Calculated properties

| formula | space group | theory | remark | volume per atom [Å3/atom] |
|---|---|---|---|---|
| WVO4 | Cmmm | PET-OMat-S (machine-learned potential) | doubtful: it relaxed to a cell whose proportions differ from the given one's by over 8% | 11 |